Calculated properties

The sulfur–fluorine complex (S(O)–F(i)) in low quartz (silica) (charge 0, spin 1/2, about C1 symmetry, nucleus: O with 2 Si at 1.61 Å, 3.26 Å from the atom with the most spin) was studied in HSE06, where its oxygen-17 hyperfine interaction tensor eigenvalue closest to zero equals -2.29 MHz, its ¹⁷O principal hyperfine coupling constant (middle by magnitude) equals -2.31 MHz, its largest-magnitude principal value of the ¹⁷O hyperfine tensor equals -5.53 MHz and its core correction A1c to the ¹⁷O Fermi-contact hyperfine coupling equals 0.63 MHz.
An ordered monolayer of the alkyne C14H26 (Ge-H* + R-C≡CH → Ge-CH=CHR*, R = dodecyl) on H/Ge(111) (1 ML, on-top sites) was studied in optB88-vdW on rev-vdW-DF2 geometries (remark: not checked against measurements; a small difference, which magnifies errors), where its grafting energy per additional molecule between grafting densities of 3.61 and 4.81 nm⁻² (negative = favourable) equals -3.6 eV.
IrH(CO)4 adsorbed on Ir(111) precovered with 5.8 CO per nm² (1.03 nm² cell) was studied in rev-vdW-DF2 (remark: the layer rearranges into a higher form than its reference, and a lower one may exist; an adsorbed state may be short-lived; it may split as it lands), where its nearest-neighbor distance from adsorbate Ir to surface Ir equals 2.77 Å, its d_min(C–Ir), adsorbate C to surface Ir equals 1.96 Å, its d_min(H–Ir), adsorbate H to surface Ir equals 1.72 Å, its d_max(Ir-C) within the adsorbate equals 2.18 Å, its d_max(C-O) within the adsorbate equals 1.18 Å and its Ir–H bond distance in the adsorbate equals 1.81 Å.
Interstitial Ta in Ge4SeS3 in P-1 (an ordered alloy) was studied in r²SCAN+rVV10 (remark: this charge state isn't settled), where its nearest-neighbor Ta-S distance (charge state +5) equals 2.36 Å, its nearest-neighbor Ta-S distance (charge state +4) equals 2.37 Å, its nearest-neighbor Ta-S distance (charge state +3) equals 2.46 Å, its nearest-neighbor Ta-S distance (charge state +2) equals 2.44 Å, its nearest-neighbor Ta-S distance (charge state +1) equals 2.24 Å and its nearest-neighbor Ta-S distance (charge state 0) equals 2.46 Å.
In substituted for one Ti atom 0.2 Å below the TiN(100) surface (structural relaxation displaces indium from the site) was studied in rev-vdW-DF2 (remark: run without spin, though it may be magnetic), where its height of In relative to the top atomic plane of the clean surface equals 1.33 Å, its off-site displacement of In equals 1.50 Å, its d_min(In–N) equals 2.59 Å, its In Bader charge equals 0.62 e and its maximum host-atom displacement equals 0.10 Å.
The manganese interstitial in InAlP2 in P-4m2 (μi = μi(pure element) for every species) was studied in rev-vdW-DF2 with HSE06 band edges (remark: a lower state may be missing; not checked against measurements), where its formation energy (EF = Eg/2) equals 1.85 eV and its favoured charge state with the Fermi energy at the middle of the band gap equals 1 e.
The scandium–vacancy complex (Sc(Hf)–V(O)) in HZO (HfZrO4) in Pc (2Hf+2Zr-coordinated O site (mean 2.19 Å), net spin polarization 1 μB in the 0 charge state and 0 μB in the -1 charge state, 0 state taken in its metastable configuration) was studied in r²SCAN (remark: such energies were too low in their lab check), where its vertical optical emission energy, conduction band to defect, charge 0 before capture equals 0.34 eV and its vertical absorption energy for exciting an electron from the defect at charge -1 to the conduction band equals 2.02 eV.
Within r²SCAN+rVV10, the etch step *GaF2 + HCl(g) → *GaF2-Cl + H (on 1 O) (HCl splitting its H-Cl bond) on fluorinated β-Ga2O3(010), with 2.9 terminal F and 8.7 bridging F per nm² (at a site with one Ga that starts bonded to F at 1.75, F at 1.99, O at 1.87, O at 1.87 and O at 2.05 Å, 1.37 nm² cell) (remark: the surface is metastable, as it has a lower form) is found to have an E_HOMO − E_vac of the slab before reaction of -8.95 eV, a slab conduction band minimum (CBM) including surface states, relative to vacuum, before reaction of -5.68 eV and an outward dipole moment of the cell at the TS relative to the unreacted surface of 0.07 e Å.
HCOOH adsorbed on Rh(111) precovered with 1.3 (Cp) per nm² (1.57 nm² cell) was studied in rev-vdW-DF2, where its net Bader charge of the adsorbate equals -0.05 e, its Δφ on adsorption equals -0.29 eV and its wavenumber of the stiffest harmonic adsorbate mode equals 2982 cm⁻¹.
the reaction of W(CH3O)F5 with CH3OH to form W(CH3O)2F4 and HF in the gas phase was studied in ωB97M-V//ωB97X-D3(BJ) (remark: this method missed its lab check on activation energies), where its activation enthalpy ΔH‡ at 298 K for the singlet pathway from isolated reactants equals 49.4 kJ mol⁻¹.
Within optB88-vdW//rev-vdW-DF2, the reaction Ni(CH2CHCH2)2* → Ni(CH2CHCH2)(CH2CHCH)* + H* on Ni/Si-terminated NiSi(111) precovered with 5.2 CH3 per nm² (1.16 nm² cell) (remark: the same calculation in rev-vdW-DF2 missed its lab check on clean surfaces' barriers; the surface itself rearranges; the layer rearranges into a higher form than its reference, and a lower one may exist) is found to have a forward activation barrier from the adsorbed reactant of 1.62 eV and an ETS relative to the gas-phase reactant of 0.97 eV.
Within r²SCAN+rVV10, a 5-atom Fe cluster on bare wurtzite ZnO(10-10) (unreacted with the surface) (remark: this method missed its lab check) is found to have a relative energy of the upright or heaped isomer with respect to the flat-lying isomer of 0.35 eV.
Within DD-RSH-CAM, an iodine dopant on a selenium site in Zn4SeS3 in P-43m (ordered phase of the alloy) (remark: a charge may not be stable; this method missed its lab check) is found to have a transition level ε(+/−) measured from the VBM of 3.66 eV and a transition level ε(+/−) measured down from the CBM of 0.05 eV.
O substituting for C at the C core of a 90° Shockley partial in silicon carbide (SiC) in F-43m (Burgers vector 1/6⟨112⟩, line along ⟨110⟩, glide plane (111), core structure: glide set, with the double-period reconstruction, one defect per 12.3 Å of line) was studied in HSE06 on r²SCAN geometries (remark: the same calculation in r2SCAN missed its lab check in Si), where its defect–dislocation binding energy at midgap EF, q = 0 at the core and q = +2 in the bulk, positive for attraction equals 1.75 eV, its binding energy to the dislocation in charge state +2 (positive = attractive) equals 0.49 eV and its binding energy to the dislocation in charge state 0 (positive = attractive) equals 3.59 eV.
A tantalum dopant on an indium site in indium phosphide (InP) (charge +2, atom: In with 4 P at 2.54 to 2.66 Å, 4.2 Å from the defect) was studied in r²SCAN, where its ground-state Bader charge of In equals 0.83 e and its Bader charge difference Δq of In (defective minus pristine crystal) equals 0.01 e.
The etch step (*N)SiF3 + HF(g) → *NH + SiF4(g) (HF breaking the last Si-N back bond, with a neighbouring group of the surface as the proton's relay; once the site has reacted with 2 HF) on β-Si3N4(0001) with a NH2 coverage of 6.0 nm⁻² and a NH coverage of 6.0 nm⁻² (lateral cell area of 1.50 nm²) was studied in r²SCAN+rVV10, where its length of the new N-H bond in the product (shorter of two) equals 1.01 Å and its length of the new N-H bond in the product (longer of two) equals 1.01 Å.
An O atom (bonded to 2 In, 1 Ga and 1 Zn; 3.39 Å from the defect) at an O vacancy with one H 3.2 Å away (charge -1; as H on metal; the missing O was bonded to 1 In, 1 Ga and 2 Zn; the metals nearest to the vacant site are Ga at 1.5 Å, In at 1.9 Å, Zn at 2.2 Å, In at 3.0 Å and In at 3.6 Å) in amorphous In-Ga-Zn oxide (In:Ga:Zn = 2:1:2) was studied in HSE06 on r²SCAN geometries (remark: such values missed their lab check; a learned potential made the glass; metals trap two of the electrons, and in HSE06 such forms are almost never as stable as charge +1), where its ¹⁷O C_Q equals -1.75 MHz.
Within r²SCAN+rVV10 with HSE06 band edges, a potassium dopant on an aluminum site in Al2SbAs in P-4m2 (ordered phase of the alloy) (remark: spin-orbit coupling matters here, and is left out) is found to have a transition level ε(+/0) measured from the VBM of 0.28 eV, a transition level ε(+/0) measured down from the CBM of 1.06 eV, a transition level ε(0/−) measured from the VBM of 0.70 eV, a transition level ε(0/−) measured down from the CBM of 0.63 eV, a transition level ε(−/2−) measured from the VBM of 0.99 eV and a transition level ε(−/2−) measured down from the CBM of 0.35 eV.
Within HSE06, the hafnium–silicon complex (Hf(Al)–Si(Al)) in α-alumina (charge +1, spin 1/2, about C3 symmetry, nucleus: O with 2 Al at 1.80 to 1.81 Å and 1 Hf at 2.04 Å, 2.39 Å from the atom with the most spin, mean of 3 alike) (remark: this charge is never the stable one) is found to have an oxygen-17 hyperfine interaction tensor eigenvalue closest to zero of -46.9 MHz, a ¹⁷O principal hyperfine coupling constant (middle by magnitude) of -47.3 MHz, a largest-magnitude principal value of the ¹⁷O hyperfine tensor of -98.2 MHz and a core correction A1c to the ¹⁷O Fermi-contact hyperfine coupling of 13.2 MHz.
Within ωB97X-D3(BJ), the saddle point for the gas-phase SiH2I2 + HBr → SiHBrI2 + H2 protonolysis reaction (on the singlet potential energy surface) is found to have an imaginary frequency magnitude of 804 cm⁻¹, a Si–H distance for the extra bond between the two reactants of 1.80 Å, a Si-H Mayer bond order (extra bond between the reactants) of 0.23 and a net Hirshfeld charge on the first reactant moiety of 0.15 e.
Within r²SCAN-D4/SMD//B3LYP-D4, the cleavage by aqueous H3PO4 of the Ge–N bond in a GeF3-NH2 cluster modeling the oxidized surface of germanium nitride (3 additional explicit waters, etchant concentration 1 mol/L, associative mechanism, alternative to the lowest-energy path located) (remark: this method missed its lab check; rough, as a constrained structure stands in for a saddle) is found to have a Δ‡G at 25 °C (greatest increase from the reactants or any preceding local minimum) of 90.2 kJ mol⁻¹.
An O atom (of a hydroxyl; neighbours Zn at 1.96 Å (which has 5 O), Ga at 2.10 Å (5 O), Zn at 2.40 Å (5 O); H at 0.973 Å; 0.97 Å from the defect) at interstitial H (charge +1; as a hydroxyl; nearest metals Zn at 2.4 Å, Ga at 2.7 Å, Zn at 2.8 Å, Ga at 2.8 Å and Zn at 2.9 Å) in low-density amorphous structure of InGaZnO4 at 5.53 grams per cubic centimetre was studied in r²SCAN with a full core hole (remark: such values missed their lab check; a learned potential made the glass), where its oxygen K-edge absorption threshold shift ΔE relative to the same atom in the absence of the defect equals 1.50 eV and its shift of the intensity-weighted mean energy of the O K-edge absorption vs. the same atom with the defect absent equals 0.48 eV.
A regular Sn-Al bond with added H (charge +1; 0.3 Å into the SnO from the interface; nearest its centre are Al at 1.3 Å, O at 1.7 Å and H at 1.8 Å) in a stack of SnO(001) with an amorphous Al2O3 overlayer was studied in PBEsol on HSE06+D3(BJ) geometries (remark: atoms' shifts narrowly missed their lab check; one small model of the interface; the passivant doesn't stay bonded at the defect; the named bond stays whole, and another breaks), where its change in initial-state O 1s binding energy caused by the defect at one atom 4.6 Å from its centre equals 0.40 eV.
Within r²SCAN+rVV10 on rescaled rev-vdW-DF2 geometries, interstitial carbon just below the aluminum-terminated (110) surface of Al3Ta (1.4 C nm⁻², minimum-energy subsurface site no deeper than 2.15 Å) (remark: the same calculation in rev-vdW-DF2 missed its lab check on pure metals) is found to have an E_abs (C reference: CH4(g) − 2 H2(g), exothermic if < 0) of 2.23 eV and an energy relative to the adsorbed state C* of -0.71 eV.